Simulation summary

a collision-limit estimate on r2SCAN-D4//PBE0-D3(BJ) predicts that the gas-phase reaction GeCl3(OH) → GeCl3 + OH (remark: not checked against measurements) has an upper limit of log10 k∞ (k∞ in s⁻¹) at 200 °C of -25.0, an upper limit of log10 k∞ (k∞ in s⁻¹) at 300 °C of -17.6 and an upper limit of log10 k∞ (k∞ in s⁻¹) at 400 °C of -12.4.
a collision-limit estimate on CCSD(T)//PBE0-D3(BJ) predicts that the gas-phase reaction Pt(mmp)2 → Pt(mmp) + mmp (mmp: 1-methoxy-2-methyl-2-propoxo) (remark: not checked against measurements) has an upper limit of log10 k∞ (k∞ in s⁻¹) at 200 °C of -25.2, an upper limit of log10 k∞ (k∞ in s⁻¹) at 300 °C of -16.8 and an upper limit of log10 k∞ (k∞ in s⁻¹) at 400 °C of -11.0.
a collision-limit estimate on ωB97M-V//PBE0-D3(BJ) gives the gas-phase reaction SnH(NMe2)3 → SnH(NMe2)2 + NMe2 (remark: not checked against measurements) an upper limit of log10 k∞ (k∞ in s⁻¹) at 200 °C of -6.9, an upper limit of log10 k∞ (k∞ in s⁻¹) at 300 °C of -2.1 and an upper limit of log10 k∞ (k∞ in s⁻¹) at 400 °C of 1.2.
a collision-limit estimate on r2SCAN-D4//PBE0-D3(BJ) gives the gas-phase reaction Zr(MeCp)(OEt)3 → Zr(MeCp)(OEt)2 + OEt (remark: not checked against measurements) an upper limit of log10 k∞ (k∞ in s⁻¹) at 200 °C of -26.3, an upper limit of log10 k∞ (k∞ in s⁻¹) at 300 °C of -18.1 and an upper limit of log10 k∞ (k∞ in s⁻¹) at 400 °C of -12.4.
a collision-limit estimate on ωB97M(2)//PBE0-D3(BJ) gives the gas-phase reaction NbF4Cl → NbF4 + Cl (remark: not checked against measurements) an upper limit of log10 k∞ (k∞ in s⁻¹) at 200 °C of -22.0, an upper limit of log10 k∞ (k∞ in s⁻¹) at 300 °C of -15.1 and an upper limit of log10 k∞ (k∞ in s⁻¹) at 400 °C of -10.3.
a collision-limit estimate on PBE0-D3(BJ) gives the gas-phase reaction TeH(NCO) → TeH + NCO (remark: not checked against measurements; spin-orbit coupling is treated only roughly) an upper limit of log10 k∞ (k∞ in s⁻¹) at 200 °C of -9.6, an upper limit of log10 k∞ (k∞ in s⁻¹) at 300 °C of -5.0 and an upper limit of log10 k∞ (k∞ in s⁻¹) at 400 °C of -1.7.
a collision-limit estimate on ωB97M(2)//PBE0-D3(BJ) predicts that the gas-phase reaction [Sr(OH)2]2 → 2 Sr(OH)2 (remark: not checked against measurements) has an upper limit of log10 k∞ (k∞ in s⁻¹) at 200 °C of -10.6, an upper limit of log10 k∞ (k∞ in s⁻¹) at 300 °C of -5.8 and an upper limit of log10 k∞ (k∞ in s⁻¹) at 400 °C of -2.4.
a collision-limit estimate on ωB97M-V//PBE0-D3(BJ) predicts that the gas-phase reaction [Mg(NiPr2)2]2 → 2 Mg(NiPr2)2 (remark: not checked against measurements) has an upper limit of log10 k∞ (k∞ in s⁻¹) at 200 °C of 1.8, an upper limit of log10 k∞ (k∞ in s⁻¹) at 300 °C of 5.2 and an upper limit of log10 k∞ (k∞ in s⁻¹) at 400 °C of 7.6.
a collision-limit estimate on PBE0-D3(BJ) predicts that the gas-phase reaction SnMe3(OSiH3) → SnMe3 + OSiH3 (remark: not checked against measurements) has an upper limit of log10 k∞ (k∞ in s⁻¹) at 200 °C of -27.2, an upper limit of log10 k∞ (k∞ in s⁻¹) at 300 °C of -19.3 and an upper limit of log10 k∞ (k∞ in s⁻¹) at 400 °C of -13.7.
a collision-limit estimate on ωB97M(2)//PBE0-D3(BJ) gives the gas-phase reaction ReBr(CO)5 → Re(CO)5 + Br (remark: not checked against measurements) an upper limit of log10 k∞ (k∞ in s⁻¹) at 200 °C of -18.9, an upper limit of log10 k∞ (k∞ in s⁻¹) at 300 °C of -12.7 and an upper limit of log10 k∞ (k∞ in s⁻¹) at 400 °C of -8.2.
a collision-limit estimate on PBE0-D3(BJ) predicts that the gas-phase reaction SnH3(tBu) → SnH3 + tBu (remark: not checked against measurements) has an upper limit of log10 k∞ (k∞ in s⁻¹) at 200 °C of -5.9, an upper limit of log10 k∞ (k∞ in s⁻¹) at 300 °C of -1.6 and an upper limit of log10 k∞ (k∞ in s⁻¹) at 400 °C of 1.5.
a collision-limit estimate on PBE0-D3(BJ) gives the gas-phase reaction GeFCl3 → GeFCl2 + Cl (remark: not checked against measurements) an upper limit of log10 k∞ (k∞ in s⁻¹) at 200 °C of -23.2, an upper limit of log10 k∞ (k∞ in s⁻¹) at 300 °C of -16.1 and an upper limit of log10 k∞ (k∞ in s⁻¹) at 400 °C of -11.1.